trigonal LuO3Y (space group P3m1), +1.2% isotropic strain within the (0001) plane
functional: HSE06
calculated band gap Eg: 5.74 eV